crystal, case, theory, remark, "isotropic part of the 67Zn hyperfine tensor at the atom with the largest spin, charge state +3 [MHz]"
O vacancy with added 2 H near the interface of amorphous Al2O3 on ZnO(11-20), "within ZnO, 0.5 Å from interface no. 1", HSE06 hybrid DFT, one site in one model; the passivant doesn't stay bonded at the defect; this method missed its lab check, 209.1